Q: What does DFT (PBE) give for Ti2TaNbRu4 [P4/mmm] (-1% uniaxial strain along [110])?
A: The E_strain is 0.977 meV atom⁻¹ and the applied uniaxial stress (σ > 0 for tension) is -1.956 GPa.